First-principles data

Si(100)-(2×1):H surface (one H per dimer atom) after substitution of I for H at 0.8 sites/nm², recoil ejection of I from the surface, momentum imparted along the outward normal to the topmost atom, I, held to the surface by 1 I-Si bond, 1.18 nm² surface cell at 0 K by HSE06 on r2SCAN geometries (remark: the same calculation in r2SCAN missed its lab check on differences between elements' cohesive energies) → frozen-geometry removal energy E_rem of neutral I 3.07 eV